First-principles data

[LDA] SrTa7O9 [P4/mmm]: DOS within ~0.4 eV of E_F = 0.232 states/eV per atom
[LDA] Au₂Cu₂HfIn₂Ti [I4̄, tetragonal]: DOS within ~0.4 eV of E_F = 0.730 states/eV per atom
[r²SCAN] La2Cu2O5 [Pbam], -1.2% biaxial strain in the (001) plane: DOS within ~0.4 eV of E_F = 0.236 states/eV per atom, energy relative to the unstrained structure = 2.964 meV atom⁻¹, mean in-plane stress (negative in compression) = -3.266 GPa
[MS2] MoO₄Pt [P2/c, monoclinic], at the lattice parameters of NiMoO₄: DOS within ~0.4 eV of E_F = 0.220 states/eV per atom
[N12] Co₂Si₃ [P4̄c2, tetragonal]: DOS within ~0.4 eV of E_F = 0.634 states/eV per atom
[r2SCAN+rVV10] Ag3CoCu6Al2 [Cm]: DOS within ~0.4 eV of E_F = 0.315 states/eV per atom, spin polarisation in the vicinity of the Fermi level = -8.23 %, maximum local spin moment = 1.985 Bohr magnetons
[BEEF-vdW] MgRhRuZr [P4̄2m, tetragonal]: DOS within ~0.4 eV of E_F = 0.518 states/eV per atom
[PBEsol] Co₅Ge₆NiZr [Cmm2, orthorhombic]: DOS within ~0.4 eV of E_F = 0.723 states/eV per atom, spin polarisation in the vicinity of the Fermi level = 1.36 %, maximum local spin moment = 0.127 Bohr magnetons